Calculated properties

Compound & Space group & Method & Result \\
\hline
orthorhombic Cs$_2$Li$_2$TiSe$_4$ & C222, orthorhombic & DFT-HSE06 & calculated lowest direct bandgap 2.98 eV; calculated fundamental gap including spin–orbit effects 2.85 eV \\
monoclinic CaC$_2$O$_4$·H$_2$O & P2$_1$/c, monoclinic & r2SCAN+rVV10 & distance between the nearest hydrogen and oxygen atoms 0.97 Å; distance between the nearest carbon and oxygen atoms 1.25 Å; distance between the nearest calcium and oxygen atoms 2.39 Å \\
orthorhombic K$_2$SbCl$_3$F$_2$ & P2$_1$2$_1$2$_1$, orthorhombic & r2SCAN shifted to the HSE06 gap & direct optical absorption onset E$_{onset}$ at 1 μm⁻¹ 5.23 eV; calculated absorption onset relative to the band gap 0.03 eV; direct optical absorption onset E$_{onset}$ at 10 μm⁻¹ 5.29 eV; α$_{direct}$ at λ = 589 nm 0.00 per μm; theoretical maximum power conversion efficiency of a 0.5 μm thick solar cell from direct absorption 0.0 % \\
orthorhombic Pt$_3$Cd & Cmmm, orthorhombic & DFT-r2SCAN & DOS(E$_F$) 0.80 per eV per atom \\
N7Pa3Pu & No. 63 & DFT-HSE06 & calculated band gap 1.70 eV \\
tetragonal CaMg$_2$Sn$_2$ & I4/mmm, tetragonal & DFT-r2SCAN & ρλ product along the least favorable axis 36.0 ×10⁻¹⁶ Ω m² \\
monoclinic MnTi$_4$S$_8$ & C2/m, monoclinic & r2SCAN+SOC & MAE per unit volume 0.0023 MJ/m³; magnetic anisotropy energy (MAE) 0.0035 meV per magnetic atom; spin magnetization 0.16 T \\
monoclinic K$_2$SrThSe$_4$ & P2/m, monoclinic & r2SCAN+rVV10 & abs(C$_Q$) for Th 1222 MHz; frequency of the uppermost Th NQR line 323 MHz \\
Sr2InGa2 & P4/mbm & DFT-r2SCAN & abs(C$_Q$) for In 94.1 MHz; frequency of the uppermost In NQR line 15.7 MHz; electric field gradient V$_{zz}$ at Ga 6.52 ×10²¹ V/m²; asymmetry parameter η of the Ga EFG tensor 0.84; abs(C$_Q$) for Ga 27.0 MHz; frequency of the uppermost Ga NQR line 15.0 MHz \\
NiGaV3Se8 & R3m & DFT-r2SCAN & V 3d-band center vs. VBM (occupied states) -2.34 eV; number of electrons in occupied 4p states per Se atom 4.5; Se 4p-band center vs. VBM (occupied states) -3.42 eV \\
monoclinic (Cl$_2$)(AsF$_6$) & C2/m, monoclinic & r2SCAN+rVV10 & effective mass of holes in the b direction 6.3 m_e; effective mass of holes at an angle of 18° to [10−1] 12 m_e; effective mass of holes at an angle of 20° to [101] 29 m_e \\
Ba3Ag2N & C2/c & DFT-r2SCAN & calculated band gap 0.00 eV \\